Calculated properties

Compound	Symmetry	System	Method	Remark	Result
IrAl	Pm-3m	gold diffusing by the vacancy mechanism, on Al's site, paired with a vacancy of Al	RPBE on r²SCAN geometries	not checked against measurements; may not be converged with the cell's size	impurity–vacancy binding energy (positive if attractive) -0.21 eV
individual O atom on the (100) surface of Pt	-	-	PBEsol	the same calculation in r2SCAN+rVV10 missed its lab check on barriers	lowest hopping diffusion barrier 0.284 eV